First-principles data

Within r2SCAN meta-GGA, CsAlBP₂O₈(OH) (P2₁/c) is found to have a P rms displacement from equilibrium along a, ⟨u_a²⟩^(1/2), at 298 K of 0.063 Å, a u_rms(P) along b at 298 K of 0.069 Å, an rms displacement of P along c at 298 K of 0.068 Å, an O rms displacement from equilibrium along a, ⟨u_a²⟩^(1/2), at 298 K of 0.091 Å, a u_rms(O) along b at 298 K of 0.090 Å and an rms displacement of O along c at 298 K of 0.092 Å.

Within r2SCAN meta-GGA, MgP (P4₂/mnm) is found to have an rms displacement of Mg along c at 298 K of 0.091 Å, an rms displacement of Mg perpendicular to c at 298 K of 0.109 Å, an rms displacement of P along c at 298 K of 0.097 Å and an rms displacement of P perpendicular to c at 298 K of 0.097 Å.

Within r2SCAN meta-GGA, tetragonal V₅Si₃ is found to have an rms displacement of V along c at 298 K of 0.063 Å, an rms displacement of V perpendicular to c at 298 K of 0.058 Å, an rms displacement of Si along c at 298 K of 0.071 Å and an rms displacement of Si perpendicular to c at 298 K of 0.060 Å.

CuNbTe2 (P21/m) was studied in r2SCAN meta-GGA, where its Cu rms displacement from equilibrium along a, ⟨u_a²⟩^(1/2), at 298 K equals 0.112 Å, its u_rms(Cu) along b at 298 K equals 0.098 Å, its rms displacement of Cu along c at 298 K equals 0.100 Å, its Nb rms displacement from equilibrium along a, ⟨u_a²⟩^(1/2), at 298 K equals 0.074 Å, its u_rms(Nb) along b at 298 K equals 0.098 Å and its rms displacement of Nb along c at 298 K equals 0.070 Å.

Within r²SCAN+U, LaNiO₃ (R-3c) is found to have an rms displacement of La along c at 298 K of 0.069 Å, an rms displacement of La perpendicular to c at 298 K of 0.071 Å, an rms displacement of Ni along c at 298 K of 0.054 Å, an rms displacement of Ni perpendicular to c at 298 K of 0.055 Å, an rms displacement of O along c at 298 K of 0.095 Å and an rms displacement of O perpendicular to c at 298 K of 0.088 Å.

Within r²SCAN+U, ZnGaVO₄ (C2/m) is found to have a Zn rms displacement from equilibrium along a, ⟨u_a²⟩^(1/2), at 298 K of 0.072 Å, a u_rms(Zn) along b at 298 K of 0.071 Å, an rms displacement of Zn along c at 298 K of 0.073 Å, a Ga rms displacement from equilibrium along a, ⟨u_a²⟩^(1/2), at 298 K of 0.064 Å, a u_rms(Ga) along b at 298 K of 0.066 Å and an rms displacement of Ga along c at 298 K of 0.059 Å.

Within r2SCAN meta-GGA, Ga₂(HPO₃)₃ (P6₃/m) is found to have an rms displacement of Ga along c at 298 K of 0.070 Å, an rms displacement of Ga perpendicular to c at 298 K of 0.104 Å, an rms displacement of H along c at 298 K of 0.174 Å, an rms displacement of H perpendicular to c at 298 K of 0.158 Å, an rms displacement of P along c at 298 K of 0.080 Å and an rms displacement of P perpendicular to c at 298 K of 0.090 Å.

RbAsF₆ (R-3) was studied in r2SCAN meta-GGA, where its rms displacement of Rb along c at 298 K equals 0.167 Å, its rms displacement of Rb perpendicular to c at 298 K equals 0.157 Å, its rms displacement of As along c at 298 K equals 0.155 Å, its rms displacement of As perpendicular to c at 298 K equals 0.124 Å, its rms displacement of F along c at 298 K equals 0.200 Å and its rms displacement of F perpendicular to c at 298 K equals 0.170 Å.